Calculated properties

crystal; space group; system; experiment; theory; result
α-quartz SiO₂; -; (0001) face, t_film = 5.5 Å; SiO2 (amorphous): electron affinity = 0.9 eV (300 K, approximate); DFT (PBEsol); EA 4.78 eV
ZnK₄As₂; R3̄m; (112̄0) face, t_film = 14.2 Å; -; RPBE; IP 2.78 eV